* monoclinic hafnium dioxide (P2_1/c), fluorine substitutional on oxygen paired with a hydrogen interstitial defect (F_O–H_i), charge -2, at a 4-fold site of O, C1 symmetry, local vibrational mode: the highest of 3: r2SCAN harmonic frequency shift on replacing the defect's hydrogen with deuterium -497.4 1/cm, harmonic isotopic frequency ratio ω_H/ω_D (D substituted for the H atom of the defect) 1.406
* pair of neutral O and La atoms in vacuum, for the lowest-energy unrestricted determinant found: scalar-relativistic PBE0 (remark: the basis may hold a barely bound electron too tightly; unlike r2SCAN's) N↑ − N↓ at 0.35 Å separation 3
* molybdenite (molybdenum(IV) sulfide) (P6_3/mmc), scandium substitutional on molybdenum (Sc_Mo): HSE06 (remark: not checked against measurements) highest stable charge state 0.00 e, minimum stable charge state -2 e
* amorphous 5:1:6 indium-gallium-zinc oxide, O atom (bonded to 3 In; to 4 In without the defect; 3.26 Å from the defect) at an O vacancy (charge 0; the missing O was bonded to 3 In; nearest metals In at 1.3 Å, In at 2.2 Å, In at 3.0 Å, Zn at 3.3 Å and In at 3.3 Å): r2SCAN (remark: not checked against measurements; a learned potential made the glass; includes a lasting rearrangement of the glass; with the core hole its sign may differ) initial-state O 1s core-level shift (CLS) from the mean O binding energy in the defect-free film 0.17 eV, initial-state O 1s core-level shift (CLS) from the same atom's binding energy in the pristine structure 0.16 eV
* wurtzite aluminium nitride (P6_3mc), cobalt substitutional on aluminum (Co_Al), q = -1, spin state 2S = 3: r2SCAN on-site IFC of Co (softest axis) 11.4 eV/Å², middle eigenvalue of the on-site force-constant matrix of Co 12.9 eV/Å², maximum principal value of the onsite force-constant tensor Φ_ii of the cobalt atom 12.9 eV/Å²
* hafnium monosilicide (HfSi) (Pnma), Si_Hf–V_Hf defect complex: PBEsol (remark: the same calculation in r2SCAN missed its lab check on diffusion in compounds; a lower path may exist) activation energy for migration along [100] 3.80 eV, sum of defect formation energy and migration barrier along a, stoichiometric crystal at 300 °C 9.07 eV, migration energy along the b axis 2.73 eV, activation energy for diffusion along b (formation + migration), stoichiometric crystal at 300 °C 7.99 eV, b-direction migration barrier E_m (reference: lowest metastable intermediate on the path) 2.72 eV, E_m along c 3.12 eV
* gaseous Mn(allyl), name: (allyl)manganese: ωB97X-D3(BJ) distance from central Mn to ligand C 2.305 angstrom
* clean Si(001)-2×1 covered by a two-atomic-layer Ge overlayer, reaction PH3(g) → PH2* + H* (dissociative adsorption) at the two atoms of one dimer (bare Ge and bare Ge), 2.36 nm² slab cell: rev-vdW-DF2//r2SCAN+rVV10 (remark: not checked against measurements) precursor-state adsorption energy before reaction (negative = bound) -0.85 eV, ΔE_rxn from the separated reactants to the product -1.19 eV
* gas-phase ion-pair formation e⁻ + Zn(OH)(acac) → Zn(OH)⁺ + acac⁻ + e⁻, acac: acetylacetonato: B2GP-PLYP-D3(BJ)//ωB97X-D3(BJ) (remark: not checked against measurements) thermochemical reaction threshold ΔE(0 K) 10.05 eV
* the aqueous cleavage of the Si-F bond of Si(SiH3)3-F (a cluster model of silicon after a halogen's etch) by OH⁻, 1 further explicit water, etchant at 1 mol/L, associative path: DLPNO-CCSD(T)/CBS//B3LYP-D4 plus ωB97M-V/SMD solvation (remark: this method missed its lab check; no saddle was found, so a constrained structure stands in for it; with so few waters the separated reactants lie too high, so the etchant seems too reactive) Gibbs free energy of the first transition state (Si-O bond formation and H transfer) relative to the separated reactants at 25 °C 33.0 kJ mol⁻¹
* gaseous Si3Cl8, name: octachlorotrisilane: B2GP-PLYP-D3(BJ)//ωB97X-D3(BJ) (remark: not checked against measurements) E(neutral) − E(anion) with both at the neutral equilibrium geometry 0.39 eV, first VDE of the corresponding monoanion 2.70 eV
* adsorbed AlClI3 on Al/Ir-terminated IrAl(110): rev-vdW-DF2 (remark: a bond is so stretched that an adsorbate may be little more than its pieces; some starts fell apart, so it may be short-lived) minimum adsorbate–surface Al–Ir distance 2.55 angstrom, shortest bond from adsorbate Al to surface Al 2.89 angstrom, minimum adsorbate–surface I–Ir distance 2.74 angstrom, minimum adsorbate–surface I–Al distance 2.93 angstrom, Al–Cl bond length in the adsorbate 2.15 angstrom, Al–I bond length in the adsorbate 2.57 angstrom
* single Zn atom on freestanding monolayer 1H-MoS2 with one Mo and its six coordinating S atoms removed, in its adsorbed configuration: r2SCAN+rVV10 (remark: this method missed its lab check) distance from the sheet's mid-plane 0.00 angstrom
* pair of neutral Be and Zr atoms in vacuum, lowest state found, referenced to the free atoms: scalar-relativistic MP2 (remark: not checked against measurements) interatomic potential at 0.35 Å 995.7 eV, interatomic potential at 0.4 Å 708.6 eV, interatomic potential at 0.45 Å 514.1 eV, interatomic potential at 0.5 Å 381.0 eV, interatomic potential at 0.6 Å 222.4 eV, interatomic potential at 0.7 Å 137.6 eV
* Rh(cyclo[C(CH2)CHCHCHCH])(chd) adsorbed on Rh(111), chd: 1,3-cyclohexadiene: rev-vdW-DF2 shortest bond from adsorbate Rh to surface Rh 2.46 angstrom, minimum adsorbate–surface C–Rh distance 2.16 angstrom, length of the longest Rh-C bond within the adsorbed species 2.20 angstrom, longest intra-adsorbate C-C bond length 1.53 angstrom
* reaction IrCl(CO)3(g) + 1/4 [AlH(CH3)2]2(g) → Ir(s) + 1/2 Al(CH3)Cl2(g) + 3 CO(g) + 1/2 CH4(g): optB88-vdW//rev-vdW-DF2 (remark: this method missed its lab check, putting depositions too far uphill) reaction energy (electronic) 0.67 eV, Gibbs reaction energy at 200 °C, all gases at 1 bar each -1.22 eV, Gibbs reaction energy at 300 °C, all gases at 1 bar each -1.58 eV, Gibbs reaction energy at 400 °C, all gases at 1 bar each -1.94 eV
* single ruthenium adatom on Cu(111) whose surface layer is a quarter Ir: r2SCAN+rVV10 (remark: the added element's arrangement is assumed) nearest-neighbor Cu distance at the saddle point of the minimum-barrier hop 2.28 angstrom, saddle-point height over the outermost atom of the clean surface, lowest-energy hopping path 1.45 angstrom, Bader charge in the transition state (TS) of the easiest hop 0.20 e, adatom spin moment magnitude (Hirshfeld) at the lowest-barrier hopping saddle point 2.30 μ_B
* SiIN(CH3)2 adsorbate on the silicon-terminated (112) face of tetragonal-phase WSi2: rev-vdW-DF2 (remark: this method missed its lab check; some starts fell apart, so it may be short-lived) E_f vs. CH4(g), NH3(g), SiH4(g), HI(g) and H2(g) -0.64 eV
* fluorinated bixbyite Y2O3(111) at a bridging F coverage of 3.1 nm⁻², etch step HBr(g) → Br (on 3 Y) + H (on 1 O) (HBr splitting its H-Br bond, starting over Y and O), periodic slab with a lateral area of 1.94 nm²: r2SCAN+rVV10 (remark: not checked against measurements; no saddle was found) activation energy relative to the start of the reaction path 0.00 eV
* CaPtSi (Pnma), r2SCAN-relaxed structure, b < a < c: LAK a-axis ρ₀λ figure of merit in the constant-mean-free-path approximation 21.7 ×10⁻¹⁶ Ω m², resistivity–mean free path product for transport along b, constant-λ approximation 12.1 ×10⁻¹⁶ Ω m², ρλ along the c axis at constant λ 16.9 ×10⁻¹⁶ Ω m², ρλ product (constant mean free path, from the direction-averaged conductivity) 15.9 ×10⁻¹⁶ Ω m²
* diamond-cubic germanium, divacancy (V2) (v_Ge–v_Ge), at the measured lattice, charge -2, spin 1, about C2h symmetry, nucleus: Ge with 3 Ge at 2.49 to 2.51 Å, 3.35 Å from the atom with the most spin, mean of 2 alike: DD-PBE0 on HSE06 geometries (remark: the ground state is unsure; probably depends on the cell's size) net unpaired spin inside the atomic Voronoi polyhedron 0.074 electrons
* junction with 4 monolayers of bcc Mo(110) between two fcc Cu(111) electrodes, stack listed bottom to top, 10:8:10 surface unit cells, maximum strain 1.1%, twist between close-packed rows of successive crystals 6° then 6°, leads aligned: r2SCAN + Landauer transport (remark: this method missed its lab check on sharp joins of pure metals; an idealized interface) resistance–area product (RA) 1.44 fΩ m², average electron reflection coefficient 61.6 %, Landauer conductance per unit area 0.4267 ×10¹⁵ S/m²
* Rh(CH2CHCH2)(CO)(ads) → Rh(CO)(ads) + CH2CHCH2(ads) on mixed-terminated (Al/Rh) RhAl(110): r2SCAN+rVV10//rev-vdW-DF2 (remark: this method puts whole depositions too far uphill) Δ_rE for separately adsorbed species 0.51 eV
* dangling bond on an N atom bonded to two Si, near Si3N4/polar-GaN interfaces, 3.3 Å into the amorphous Si3N4 from interface 2, the N face, (000-1), of GaN against Si3N4, total charge 0, reaction: N-H → bare N + H on a nearby anion: r2SCAN (remark: one path at one site in one model; the reactants have a lower arrangement; not checked against measurements) forward reaction barrier 1.71 eV, energy difference between final and initial states, E_f − E_i 1.27 eV